DFT results

According to rigid-ion Morse (force field), Ba6MgZnO8 [R32] has a Hill-averaged shear modulus GH of 30.13 GPa, an E_VRH of 77.28 GPa, a highest Γ-point phonon frequency of the simulation cell of 658.6 cm⁻¹, an alloy formation enthalpy from the R3̄c parent compounds Ba₃ZnO₄ and Ba₃MgO₄ of 0.017 meV/atom, a VRH Poisson's ratio of 0.283 and a speed of sound (longitudinal, polycrystalline) of 4.172 km/s.
According to PBEsol, AlGa₂N₃ [Imm2] has a Hill-averaged shear modulus GH of 110.5 GPa, an E_VRH of 278.5 GPa, a VRH Poisson's ratio of 0.260, a Vickers hardness (empirical model) of 16.69 GPa and a speed of sound (longitudinal, polycrystalline) of 8.079 km/s.
According to PET-OMAD-S (machine-learned potential), LaZn4In [Cmmm] has a Hill-averaged shear modulus GH of 35.51 GPa, an E_VRH of 91.57 GPa, a VRH Poisson's ratio of 0.289, a speed of sound (longitudinal, polycrystalline) of 3.981 km/s, a polycrystalline transverse sound velocity of 2.168 km/s and a Debye temperature from elastic constants of 270.4 K.
At the PBEsol level, BaMg₂SeS₂ [Immm] shows a Hill-averaged shear modulus GH of 29.24 GPa, an E_VRH of 74.38 GPa, a VRH Poisson's ratio of 0.272, a speed of sound (longitudinal, polycrystalline) of 4.913 km/s and a polycrystalline transverse sound velocity of 2.749 km/s.
According to PET-OMat-S (machine-learned potential), Zr5Ir [Cmmm] has a Hill-averaged shear modulus GH of 21.77 GPa, an E_VRH of 61.21 GPa, a VRH Poisson's ratio of 0.406, a speed of sound (longitudinal, polycrystalline) of 3.974 km/s, a polycrystalline transverse sound velocity of 1.582 km/s and a Debye temperature from elastic constants of 194.6 K.
According to PET-OMat-S (machine-learned potential), HfZrMoRh [P4mm] has a Hill-averaged shear modulus GH of 50.13 GPa, an E_VRH of 136.2 GPa, a stiffness matrix element C11 of 230.9 GPa, a stiffness matrix element C12 of 146.4 GPa, a stiffness matrix element C13 of 104.6 GPa and a stiffness matrix element C33 of 267.1 GPa.
At the PBEsol level, MgPt₆Cu [Fm3̄m] shows a Hill-averaged shear modulus GH of 87.44 GPa, an E_VRH of 233.3 GPa, a stiffness matrix element C11 of 314.7 GPa, a stiffness matrix element C12 of 193.8 GPa, a stiffness matrix element C44 of 112.0 GPa and a VRH Poisson's ratio of 0.334.
At the PET-OMat-S+D3(BJ) (machine-learned potential) level, In₂IBr [P1̄] shows a Hill-averaged shear modulus GH of 5.03 GPa, an E_VRH of 13.45 GPa and a VRH Poisson's ratio of 0.339.
According to PET-MAD-S 1.6 (machine-learned potential), BAl2P2Sb [P3m1] has a Hill-averaged shear modulus GH of 52.52 GPa, an E_VRH of 130.3 GPa, a stiffness matrix element C11 of 162.1 GPa, a stiffness matrix element C12 of 46.70 GPa, a stiffness matrix element C13 of 37.16 GPa and a stiffness matrix element C33 of 187.3 GPa.
According to PBEsol, RbLi₂Sb [R3m] has a Hill-averaged shear modulus GH of 7.58 GPa, an E_VRH of 19.81 GPa, a stiffness matrix element C11 of 52.81 GPa, a stiffness matrix element C12 of 8.07 GPa and a stiffness matrix element C13 of 0.71 GPa.
At the MACE-MPA-0 (machine-learned potential) level, LiAgSO₄ [I4̄] shows a Hill-averaged shear modulus GH of 10.43 GPa, an E_VRH of 28.80 GPa, a stiffness matrix element C11 of 55.52 GPa, a stiffness matrix element C12 of 31.41 GPa, a stiffness matrix element C13 of 34.78 GPa and a stiffness matrix element C33 of 48.73 GPa.
According to PBEsol, Pb₃CdS₄ [Pmmm] has a Hill-averaged shear modulus GH of 30.57 GPa, an E_VRH of 79.05 GPa, a VRH Poisson's ratio of 0.293, a speed of sound (longitudinal, polycrystalline) of 3.758 km/s, a polycrystalline transverse sound velocity of 2.033 km/s and a Debye temperature from elastic constants of 233.5 K.
At the PET-MAD-S 1.6 (machine-learned potential) level, Au2CaSnS3Te [Cm] shows a Hill-averaged shear modulus GH of 11.05 GPa, an E_VRH of 29.87 GPa, a VRH Poisson's ratio of 0.352, a speed of sound (longitudinal, polycrystalline) of 2.838 km/s, a polycrystalline transverse sound velocity of 1.356 km/s and a Debye temperature from elastic constants of 151.7 K.
At the PET-OMat-S (machine-learned potential) level, YPd₂ZnGa₂ [P3̄m1] shows a Hill-averaged shear modulus GH of 28.30 GPa, an E_VRH of 77.27 GPa, a stiffness matrix element C11 of 169.0 GPa, a stiffness matrix element C12 of 84.92 GPa, a stiffness matrix element C13 of 65.61 GPa and a stiffness matrix element C33 of 114.2 GPa.
According to MACE-MPA-0 (machine-learned potential), TiPdZn₂ [Pmmn] has a Hill-averaged shear modulus GH of 54.20 GPa, an E_VRH of 141.8 GPa, a VRH Poisson's ratio of 0.308, a speed of sound (longitudinal, polycrystalline) of 4.952 km/s, a polycrystalline transverse sound velocity of 2.610 km/s and a Debye temperature from elastic constants of 353.3 K.
At the PET-OMAD-S (machine-learned potential) level, Rb₂Ag₂SeTe [P6̄m2] shows a Hill-averaged shear modulus GH of 15.88 GPa, an E_VRH of 39.99 GPa, a stiffness matrix element C11 of 72.23 GPa, a stiffness matrix element C12 of 33.34 GPa, a stiffness matrix element C13 of 10.85 GPa and a stiffness matrix element C33 of 29.60 GPa.
At the PBEsol level, HfNi₂P₂ [P3̄m1] shows a Hill-averaged shear modulus GH of 71.14 GPa, an E_VRH of 188.6 GPa, a stiffness matrix element C11 of 272.4 GPa, a stiffness matrix element C12 of 112.7 GPa, a stiffness matrix element C13 of 144.0 GPa and a stiffness matrix element C33 of 276.0 GPa.
According to PBEsol, Ba₂MgAl₂As₄ [C2/m] has a Hill-averaged shear modulus GH of 27.87 GPa, an E_VRH of 70.19 GPa, a VRH Poisson's ratio of 0.259, a speed of sound (longitudinal, polycrystalline) of 4.213 km/s and a polycrystalline transverse sound velocity of 2.402 km/s.
At the PET-MAD-S 1.6 (machine-learned potential) level, TiMo2AlC2 [P63/mmc] shows a Hill-averaged shear modulus GH of 106.9 GPa, an E_VRH of 268.9 GPa, a stiffness matrix element C11 of 309.4 GPa, a stiffness matrix element C12 of 95.03 GPa, a stiffness matrix element C13 of 139.4 GPa and a stiffness matrix element C33 of 297.5 GPa.
According to SevenNet-0 (machine-learned potential), BaSnSeTe [Pmm2] has a Hill-averaged shear modulus GH of 7.79 GPa, an E_VRH of 21.17 GPa, a VRH Poisson's ratio of 0.358, a speed of sound (longitudinal, polycrystalline) of 2.678 km/s, a polycrystalline transverse sound velocity of 1.259 km/s and a Debye temperature from elastic constants of 124.3 K.
At the PET-OMat-S (machine-learned potential) level, CaNb2Ru3 [P4/mmm] shows a Hill-averaged shear modulus GH of 66.81 GPa, an E_VRH of 174.8 GPa, a stiffness matrix element C11 of 277.0 GPa, a stiffness matrix element C12 of 105.8 GPa, a stiffness matrix element C13 of 91.60 GPa and a stiffness matrix element C33 of 243.1 GPa.
At the PET-OMAD-S (machine-learned potential) level, Cd₃In₂GaP₃Se₃ [Cm] shows a Hill-averaged shear modulus GH of 24.71 GPa, an E_VRH of 65.09 GPa, a highest Γ-point phonon frequency of the simulation cell of 340.2 cm⁻¹, an alloy formation enthalpy from the R3m parent compounds CdInPSe and CdGaPSe of -2.710 meV/atom, a VRH Poisson's ratio of 0.317 and a speed of sound (longitudinal, polycrystalline) of 4.202 km/s.
According to PET-MAD-S 1.6 (machine-learned potential), MgScCuZn [F4̄3m] has a Hill-averaged shear modulus GH of 37.93 GPa, an E_VRH of 97.34 GPa, a stiffness matrix element C11 of 102.5 GPa, a stiffness matrix element C12 of 60.87 GPa, a stiffness matrix element C44 of 56.63 GPa and a VRH Poisson's ratio of 0.283.
At the SevenNet-0 (machine-learned potential) level, Ta₃Mn₃Ir₃Al₂Tl [Imm2] shows a Hill-averaged shear modulus GH of 34.33 GPa, an E_VRH of 96.49 GPa, a highest Γ-point phonon frequency of the simulation cell of 311.4 cm⁻¹, an alloy formation enthalpy from the F4̄3m parent compounds TaMnIrAl and TaMnIrTl of 2.706 meV/atom, a VRH Poisson's ratio of 0.405 and a speed of sound (longitudinal, polycrystalline) of 3.923 km/s.
At the PET-OMat-S+D3(BJ) (machine-learned potential) level, Ga₅P₂As₃ [Imm2] shows a Hill-averaged shear modulus GH of 42.90 GPa, an E_VRH of 107.7 GPa, a VRH Poisson's ratio of 0.255, a Vickers hardness (empirical model) of 6.478 GPa, a speed of sound (longitudinal, polycrystalline) of 5.189 km/s and a polycrystalline transverse sound velocity of 2.976 km/s.
According to PBEsol, Cu₄SiGeS₄Te₂ [Cm] has a Hill-averaged shear modulus GH of 33.03 GPa, an E_VRH of 86.74 GPa, a highest Γ-point phonon frequency of the simulation cell of 498.9 cm⁻¹, an alloy formation enthalpy from the Imm2 parent compounds Cu₂GeS₂Te and Cu₂SiS₂Te of 0.942 meV/atom, a VRH Poisson's ratio of 0.313 and a speed of sound (longitudinal, polycrystalline) of 4.870 km/s.
According to PBEsol, AgCd₂GaSe₄ [I4̄] has a Hill-averaged shear modulus GH of 16.96 GPa, an E_VRH of 46.20 GPa, a stiffness matrix element C11 of 69.34 GPa, a stiffness matrix element C12 of 49.09 GPa and a stiffness matrix element C13 of 49.15 GPa.
According to MACE-MPA-0 (machine-learned potential), MgZn3SeSTe2 [Pm] has a Hill-averaged shear modulus GH of 19.98 GPa, an E_VRH of 52.43 GPa, a VRH Poisson's ratio of 0.312, a speed of sound (longitudinal, polycrystalline) of 4.009 km/s, a polycrystalline transverse sound velocity of 2.095 km/s and a Debye temperature from elastic constants of 233.3 K.
According to PET-OMat-S (machine-learned potential), Ir₂As₂TeSe [P2₁] has a Hill-averaged shear modulus GH of 88.43 GPa, an E_VRH of 219.5 GPa, a highest Γ-point phonon frequency of the simulation cell of 257.4 cm⁻¹, an alloy formation enthalpy from the P213 parent compounds IrAsTe and IrAsSe of 22.27 meV/atom, a VRH Poisson's ratio of 0.241 and a speed of sound (longitudinal, polycrystalline) of 4.934 km/s.
According to SevenNet-0+D3(BJ) (machine-learned potential), Ag2Al2SeS3 [C2] has a Hill-averaged shear modulus GH of 15.39 GPa, an E_VRH of 42.48 GPa, a highest Γ-point phonon frequency of the simulation cell of 404.7 cm⁻¹, a VRH Poisson's ratio of 0.380, a speed of sound (longitudinal, polycrystalline) of 4.320 km/s and a polycrystalline transverse sound velocity of 1.899 km/s.
At the MACE-MPA-0 (machine-learned potential) level, Ga2AlN2As [P3m1] shows a Hill-averaged shear modulus GH of 44.58 GPa, an E_VRH of 117.5 GPa, a stiffness matrix element C11 of 161.4 GPa, a stiffness matrix element C12 of 68.24 GPa, a stiffness matrix element C13 of 76.54 GPa and a stiffness matrix element C33 of 217.9 GPa.
According to PET-OMAD-S (machine-learned potential), InN [F-43m] has a Hill-averaged shear modulus GH of 51.63 GPa, an E_VRH of 136.8 GPa, a stiffness matrix element C11 of 169.7 GPa, a stiffness matrix element C12 of 110.9 GPa, a stiffness matrix element C44 of 75.23 GPa and a VRH Poisson's ratio of 0.325.